According to optB88-vdW//rev-vdW-DF2, HCOOH on F-precovered Mo(321) (10.8 F/nm²) (1.11 nm² cell) (remark: the same calculation in rev-vdW-DF2 missed its lab check on clean surfaces) has an energy of adsorption (negative = exothermic) of -0.72 eV and a ΔE_ads relative to the clean surface (positive = weaker adsorption) of 1.04 eV.
According to rev-vdW-DF2, SiCl4 adsorbed on Si-terminated tetragonal WSi2(112) precovered with 4.8 CH3 per nm² (1.24 nm² cell) (remark: this method missed its lab check on clean surfaces) has an energy of adsorption (negative = exothermic) of -0.25 eV and a ΔE_ads relative to the clean surface (positive = weaker adsorption) of 0.16 eV.
According to HSE06-D3//r2SCAN+rVV10, CH4 on the bare NiO(100) surface (coverage 0.73 per nm², intact) (remark: not checked against measurements; no Hubbard U) has an adsorption energy, defined as E(adsorbate/surface) − E(surface) − E(free adsorbate) of -0.24 eV.
According to r2SCAN+rVV10//rev-vdW-DF2, Sc(Me-amd)Cp2 adsorbed on Al/Sc-terminated Al3Sc(111) precovered with 10.3 Sc per nm² (2.03 nm² cell, Me-amd: N,N'-dimethylacetamidinate) (remark: the same calculation in rev-vdW-DF2 missed its lab check on clean surfaces; may include the slab's own magnetism; the program warned about an electronic state; an adsorbate's ring lies on the surface, and has nearly left its metal; an adsorbed state may be short-lived; it may split as it lands) has an energy of adsorption (negative = exothermic) of -4.17 eV.
According to optB88-vdW//rev-vdW-DF2, adsorbed Ni(CH2CHCH2)2 on Si-terminated NiSi2(111) carrying 15.6 pre-adsorbed Ni per nm² (1.15 nm² cell) (remark: the same calculation in rev-vdW-DF2 missed its lab check on clean surfaces; an adsorbed state may be short-lived) has an energy of adsorption (negative = exothermic) of -2.32 eV.
At the optB88-vdW//rev-vdW-DF2 level, HCHO on the (100) surface of iridium (remark: the same calculation in rev-vdW-DF2 missed its lab check) shows an energy of adsorption (negative = exothermic) of -1.37 eV and a formation energy (gas-phase references: CH4, H2O, H2) of 0.90 eV.
At the RPBE-D3//r2SCAN+rVV10 level, PH3 adsorbed on amorphous Si3N4 with 4.3 F and 4.3 NH per nm² (coverage 0.86 per nm², intact) (remark: not checked against measurements; one small patch, and a learned potential made the glass; the surface is metastable, as it has a lower form) shows an adsorption energy, defined as E(adsorbate/surface) − E(surface) − E(free adsorbate) of -0.34 eV.
According to rev-vdW-DF2, I* on Si-terminated PtSi(011), axes b < a < c, pre-covered by 6.3 I*/nm² (1.58 nm² cell) (remark: this method missed its lab check on clean surfaces; the surface itself rearranges) has an energy of adsorption (negative = exothermic) of -1.42 eV and a ΔE_ads relative to the clean surface (positive = weaker adsorption) of 1.31 eV.
According to RPBE-D3//r2SCAN+rVV10, hexafluoroacetylacetone (enol) adsorbed on Si(110), with one H on each top Si atom (coverage 0.80 per nm², intact) (remark: not checked against measurements; at best metastable, as a reacted form is lower in r2SCAN+rVV10) has an adsorption energy, defined as E(adsorbate/surface) − E(surface) − E(free adsorbate) of -0.32 eV.
At the r2SCAN+rVV10//rev-vdW-DF2 level, BH3 on the (100) surface of rhodium (remark: the same calculation in rev-vdW-DF2 missed its lab check) shows an energy of adsorption (negative = exothermic) of -3.27 eV.
According to RPBE//rev-vdW-DF2, Al(CH3)2Cl on Al-terminated RuAl(100) with a preadsorbed PF3 density of 1.9 × 10¹⁴ cm⁻² (1.07 nm² cell) (remark: the same calculation in rev-vdW-DF2 missed its lab check on clean surfaces; an adsorbed state may be short-lived) has an energy of adsorption (negative = exothermic) of -0.86 eV and a ΔE_ads relative to the clean surface (positive = weaker adsorption) of 0.02 eV.
According to RPBE//rev-vdW-DF2, adsorbed CH3NCH2 on Si-terminated NbSi2(10-12) carrying 5.9 pre-adsorbed N per nm² (1.53 nm² cell) (remark: the same calculation in rev-vdW-DF2 missed its lab check on clean surfaces; the surface itself rearranges; the layer rearranges into a lower form than its reference) has an energy of adsorption (negative = exothermic) of -1.05 eV and a ΔE_ads relative to the clean surface (positive = weaker adsorption) of -0.18 eV.
At the r2SCAN+rVV10//rev-vdW-DF2 level, CH3 adsorbed on Ru/Si-terminated CsCl-type RuSi(110) precovered with 3.1 PF3 per nm² (0.97 nm² cell) (remark: the same calculation in rev-vdW-DF2 missed its lab check on clean surfaces) shows an energy of adsorption (negative = exothermic) of -1.68 eV and a ΔE_ads relative to the clean surface (positive = weaker adsorption) of 0.00 eV.
At the r2SCAN+rVV10//rev-vdW-DF2 level, N2O adsorbed on Ru(0001) already carrying 9.8 CO adsorbates per square nanometre (1.02 nm² cell) (remark: the same calculation in rev-vdW-DF2 missed its lab check on clean surfaces) shows an energy of adsorption (negative = exothermic) of -0.93 eV.
At the ωB97M-V//r2SCAN+rVV10 level, H2O2 on aminated monoclinic HfO2(001) bearing 3.8 nm⁻² bridging NH2 and 3.8 nm⁻² bridging OH (coverage 0.95 per nm², intact) (remark: not checked against measurements; the surface is metastable, as it has a lower form) shows an adsorption energy, defined as E(adsorbate/surface) − E(surface) − E(free adsorbate) of -1.03 eV.
According to rev-vdW-DF2//r2SCAN+rVV10, BF3 on the bare InP(110) surface (coverage 0.68 per nm², intact) (remark: the same calculation in r2SCAN+rVV10 missed its lab check) has an adsorption energy, defined as E(adsorbate/surface) − E(surface) − E(free adsorbate) of -0.69 eV.
According to r2SCAN+rVV10//rev-vdW-DF2, Si3H8 adsorbed on Si-terminated IrSi(011) (axes b < a < c) precovered with 7.6 Si per nm² (1.57 nm² cell) (remark: the same calculation in rev-vdW-DF2 missed its lab check on clean surfaces) has an energy of adsorption (negative = exothermic) of -0.60 eV.
At the r2SCAN+rVV10//rev-vdW-DF2 level, Si3H8 adsorbate on Ni/Si-terminated NiSi(111) with a preadsorbed iPr-dad density of 0.6 nm⁻² (1.54 nm² cell, iPr-dad: 1,4-diisopropyl-1,4-diazabutadiene) (remark: the same calculation in rev-vdW-DF2 missed its lab check on clean surfaces; an adsorbed state may be short-lived) shows an energy of adsorption (negative = exothermic) of -0.64 eV.
According to rev-vdW-DF2//r2SCAN+rVV10, PH3 adsorption on fluorinated bixbyite In2O3(111), F coverage 10.1 nm⁻² (coverage 0.56 per nm², intact) (remark: not checked against measurements; electrons probably enter the slab's conduction band, so it's sensitive to the cell and method; a lower structure may have been missed; one of several forms of this termination) has an adsorption energy, defined as E(adsorbate/surface) − E(surface) − E(free adsorbate) of -0.93 eV.
According to rev-vdW-DF2//r2SCAN+rVV10, aniline adsorbed on α-quartz SiO2(0001) with 9.7 F per nm² (coverage 0.70 per nm², intact) (remark: not checked against measurements) has an adsorption energy, defined as E(adsorbate/surface) − E(surface) − E(free adsorbate) of -0.50 eV.
According to r2SCAN+rVV10, pyridine adsorbed on Ge(111), with one Cl on each top Ge atom (coverage 0.80 per nm², intact) (remark: not checked against measurements) has an adsorption energy, defined as E(adsorbate/surface) − E(surface) − E(free adsorbate) of -0.31 eV.
According to RPBE-D3//r2SCAN+rVV10, B2H6-adsorbed slab of hydroxylated β-Ga2O3(010) with 5.8 terminal OH and 5.8 bridging OH per nm² (coverage 0.73 per nm², intact) (remark: not checked against measurements) has an adsorption energy, defined as E(adsorbate/surface) − E(surface) − E(free adsorbate) of -0.42 eV.
According to optB88-vdW//rev-vdW-DF2, Mo((CH3)3CN)2(N(CH3)2)2 adsorbed on Si-terminated tetragonal MoSi2(112) precovered with 4.8 CH3 per nm² (1.65 nm² cell) (remark: the same calculation in rev-vdW-DF2 missed its lab check on clean surfaces) has an energy of adsorption (negative = exothermic) of -0.86 eV.
According to RPBE-D3//r2SCAN+rVV10, SiH3(NMe2) adsorbed on 4H-SiC(000-1), with one H on each top C atom (coverage 1.02 per nm², intact) (remark: not checked against measurements) has an adsorption energy, defined as E(adsorbate/surface) − E(surface) − E(free adsorbate) of -0.44 eV.